First-principles data

TaNb (Pm3̄m) by r2SCAN meta-GGA → formation energy from the elements 0.01 eV/atom
PdSiO₂ (P6₃/mmc) by r2SCAN meta-GGA → cell volume per atom 13.4 A^3/atom
Ca4(O2)F6 (Cmmm) by BSE on r2SCAN → oxygen K-edge XANES linear dichroic signal 14.97 Mb, BSE core-exciton binding energy of the first O K-edge peak 5.3 eV
BaSrRuH₆ (F4̄3m) by r2SCAN meta-GGA → bulk modulus B_0 48 GPa
Zn₃InPS₃ (R3m), temperature: 300 by Boltzmann equation in r2SCAN+rVV10 → average lattice thermal conductivity at 300 K (r2SCAN+rVV10) 18.1 W m-1 K-1, lowest principal lattice thermal conductivity at 300 K from the phonon Boltzmann equation with r2SCAN force constants 17.74 W m-1 K-1, highest-to-lowest directional ratio of lattice thermal conductivity κ_l at 300 K obtained by solving the BTE with r2SCAN force constants 1.06, average phonon linewidth-to-frequency ratio at 300 K from the Boltzmann transport equation with r2SCAN 1.60 %, fraction of the phonon thermal conductivity carried by interband tunneling at 300 K (r2SCAN BTE) 1.00 %
Ge₄S₅ (P3̄m1) by DFT (PBEsol) → formation energy from the elements -0.28 eV/atom
Tb6BeI12 (R-3) by HSE06 hybrid DFT → HSE06 frequency of the most intense IR mode 450 cm-1, HSE06 integrated intensity of the strongest infrared band 3576 km/mol per formula unit, summed intensity of all IR-active modes per unit volume with the HSE06 hybrid functional 8.73 km/mol per Å³, strongest IR line intensity normalized to the sum of all IR intensities, calculated with HSE06 54 %, ω_max(Γ) in HSE06 without LO-TO splitting 465 cm-1
scandium sesquitelluride (Fddd), temperature: 300 by Boltzmann equation in r2SCAN → direction-averaged lattice contribution to the thermal conductivity at 300 K from Boltzmann transport theory at the r2SCAN level 3.20 W m-1 K-1, lowest principal lattice thermal conductivity at 300 K from the phonon Boltzmann equation with r2SCAN force constants 3.01 W m-1 K-1, highest-to-lowest directional ratio of lattice thermal conductivity κ_l at 300 K obtained by solving the BTE with r2SCAN force constants 1.13, average phonon linewidth-to-frequency ratio at 300 K from the Boltzmann transport equation with r2SCAN 1.84 %, fraction of the phonon thermal conductivity carried by interband tunneling at 300 K (r2SCAN BTE) 6.15 %
Cu₂Ta₄O₁₁ (C2/c), temperature: 300 by Boltzmann equation in the hybrid HSE06 → κ_l,avg (HSE06, T = 300 K) 2.58 W m-1 K-1, mean phonon Γ/ω (HSE06, 300 K) 3.0 %, relative coherence contribution to the lattice thermal conductivity at 300 K (BTE, HSE06) 25.24 %
zinc monoxide (P6₃mc) by r2SCAN meta-GGA → aa component of the lattice thermal conductivity tensor at 300 K (BTE with r2SCAN force constants) 37.39 W m-1 K-1, lattice contribution to the thermal conductivity along b at 300 K (Boltzmann transport, r2SCAN meta-GGA) 37.39 W m-1 K-1, lattice thermal conductivity along the c axis at 300 K (BTE, r2SCAN) 36.90 W m-1 K-1, phonon mean-free-path at a normalised accumulated thermal conductivity of 0.5 at 300 K (Peierls–Boltzmann equation, r²SCAN) 98.3 nm, r2SCAN-BTE orientationally averaged lattice thermal conductivity at 300 K in the isotopically pure limit 41.03 W m-1 K-1, four-phonon contribution to the total scattering rate of heat-carrying phonons at 300 K (BTE, r2SCAN) 13.0 %; vs experiment: ZnO (wurtzite, P63mc): thermal conductivity = 60 W/(m K) (in the basal plane), thermal conductivity = 69 W/(m K) (along c)
β′-molybdic oxide, temperature: 300 by r2SCAN+U → phonon thermal conductivity in the c direction at 300 K from the BTE with r2SCAN+U force constants 3.09 W m-1 K-1
BaPd (P6₃/mmc), (101̄2)-oriented surface by r2SCAN meta-GGA → electron work function 2.35 eV
half-Heusler titanium nickel stannide by AMSET without the carriers' screening of phonons (r2SCAN's bands fitted to HSE06's, with spin-orbit coupling) → relative contribution of polar optical phonons to electron scattering in the pure crystal at 600 K 95 %, n-type power factor anisotropy at 600 K (AMSET, best-axis peak over worst-axis value at the same doping) 1.0, maximum n-type power factor along the best axis at 600 K (AMSET) 74.9 μW/(cm K²), electrical conductivity at an electron concentration of 10¹⁹ cm⁻³ and 600 K (AMSET) 109 S/cm, electron drift mobility μ computed using AMSET at a carrier density of 10¹⁹ cm⁻³ and 600 K 67 cm² V⁻¹ s⁻¹
CaNb₂O₄ (Pbcm) by r2SCAN meta-GGA → formation energy from the elements -2.91 eV/atom
AuTa₃O₈ (Ibam) by r2SCAN meta-GGA → density 10.55 g cm⁻³, formation energy ΔE_cp relative to the most competing phases 66 meV atom⁻¹, cohesion energy 6.82 eV/atom
BaPtH₃ (I4/mmm) by r2SCAN+rVV10 → cell volume per atom 13.4 A^3/atom
AlTa₄S₈ (F4̄3m) by r2SCAN+rVV10 → cell volume per atom 18.9 A^3/atom
Na9Ho8F33 (P1) by r2SCAN meta-GGA → density 5.40 g cm⁻³, formation energy ΔE_cp relative to the most competing phases 35 meV atom⁻¹
NaZnP (P4/nmm), (001)-oriented surface by r2SCAN meta-GGA → γ_surf 0.30 J/m^2
gallium monosulfide (R3m), carriers: electrons by a thermal average over PBEsol's bands (fitted to HSE06's) → electron conductivity effective mass (HSE06) 0.446 m0
vanadium(IV) oxide (Pbcn), (100)-oriented surface by r2SCAN meta-GGA → electron work function 6.05 eV; vs experiment: VO2 (P21/c): work function = 4.81 eV
MgAg₂Sn (Fm3̄m) by r2SCAN meta-GGA → cell volume per atom 19.5 A^3/atom
Ti2SiC (P63/mmc), spin-orbit: if heavy by r2SCAN meta-GGA → lowest principal value of ρ_e-ph at 300 K from r2SCAN with any correction for spin-orbit interaction 16.99 μΩ-cm, maximum-to-minimum directional resistivity ratio from r2SCAN with any spin-orbit coupling correction 1.12, ρ_ph(77 K) from Ziman's resistivity formula 1.91 μΩ-cm, r2SCAN phonon-limited temperature coefficient of resistivity α at 300 K with any correction for spin-orbit coupling 0.413 % per K, τ_Drude (300 K, r2SCAN, SOC-corrected where applicable) 12.3 fs, Drude plasma energy at the r2SCAN level, with any correction for the spin-orbit interaction 4.74 eV
Li₄Au₂InSn (P4/mmm) by r2SCAN meta-GGA → magnetic moment per atom 0.00 μ_B/atom
Ta5C4S2 (R-3m) by r2SCAN+D4 → calculated band gap E_g 0.00 eV
Mg₂WMoN₄ (P6̄m2) by r2SCAN meta-GGA → G-modulus 208 GPa, elastic modulus 498 GPa
ZnPdO₃ (R3c) by r2SCAN+rVV10 → density 7.07 g cm⁻³, formation energy ΔE_cp relative to the most competing phases 59 meV atom⁻¹, cohesion energy 3.89 eV/atom
Zr₆Al₂N (Fm3̄m), (211)-oriented surface by r2SCAN meta-GGA → γ_surf 1.84 J/m^2
Y₅In₂O₂ (Imma), (001)-oriented surface by r2SCAN meta-GGA → γ_surf 0.98 J/m^2
RbKCdSn (Pmmn), (021)-oriented surface by r2SCAN meta-GGA (remark: perhaps lowered by a distortion) → γ_surf 0.34 J/m^2
strontium gallate (Pnma), (100)-oriented surface by r2SCAN meta-GGA → ionization potential 3.50 eV
SbAsTe₂S (R3m) by HSE06 hybrid DFT → calculated band gap E_g 0.68 eV